Within r2SCAN on r2SCAN+rVV10 geometries, bulk rock salt (Fm-3m) GaN (remark: not checked against measurements) is found to have a formation energy E_f with respect to bulk wurtzite (P63mc) of 929.5 meV per cation.